Calculated properties

Calculations on a (101) slab of MnFe (approximately 8 Å thick, {111} in cubic notation, with cobalt replacing the outermost manganese) with DFT (PBE) (remark: doubtful: the cells may be in different spin or electronic states, so their differences needn't come from the stated change) yield a magnetic moment of 0.81 μB per atom.
With DFT-LDA, we obtain for BaZrGe<sub>2</sub> (100) (#31) (film thickness 3.9 Å) an IP of 2.98 eV.
With DFT (PBE), we obtain for TiVWN3 (Amm2) a DOS within ~0.2 eV of E<sub>F</sub> of 0.160 states/eV per atom.
With DFT-LDA, we obtain for InGaAl4N6 (indium gallium aluminum nitride) (R3) (remark: doubtful: it includes the strain energy of another functional's geometry) a mixing energy relative to GaAl<sub>2</sub>N<sub>3</sub> and InAl<sub>2</sub>N<sub>3</sub> in the R3 structure of -1.215 meV atom⁻¹.
Calculations on orthorhombic nickel monogermanide (100) (film thickness 8.0 Å) with DFT (PBE) yield a DOS within ~0.2 eV of E<sub>F</sub> of 0.564 states/eV per atom.
With rev-vdW-DF2, we obtain for a neutral native Ge interstitial (Ge<sub>i</sub>) in GeSb<sub>2</sub>SeTe<sub>3</sub> (#160) (pure-element reservoirs, 28-atom supercell) a ΔE<sub>f</sub> of 1.64 eV.
With DFT (PBEsol), we obtain for a neutral O vacancy in RuO2 (P42/mnm) (24-atom cell) a mean outward relaxation of the nearest neighbours around the defect of -0.012 Å and a max. displacement of host atoms of 0.038 Å.
Calculations on AgSe (110) (#216) (film thickness 14.8 Å) with r²SCAN+D3(BJ) yield a vacuum work function of 6.04 eV.
Calculations on a neutral O-site vacancy (V<sub>O</sub>) (site 4 of 5) in a sheet of Nb<sub>2</sub>O<sub>5</sub> (diniobium pentoxide) (28 atoms per supercell) with DFT (PBE) (remark: doubtful) yield a vacuum work function of 4.78 eV.
Calculations on GePb<sub>3</sub>C<sub>3</sub>Sn (11-20) (#156) (film thickness 3.9 Å) with DFT (PBEsol) yield an IP of 4.77 eV.
With PBE+rVV10L, we obtain for the (010) surface of orthorhombic PtSi (Pnma) (7.2 Å film) a vacuum work function of 4.94 eV. In experiments on PtSi (Pnma), the work function is 5.4 eV (300 K).
Calculations on CsCl-type VMn (110) (film thickness 8.1 Å) with DFT (PBE) (remark: doubtful) yield an average distance from each atom to its closest neighbor of 2.431 Å, a z<sub>max</sub> − z<sub>min</sub> of the slab's atomic positions of 6.101 Å and a minimum distance between any two atoms of 2.374 Å.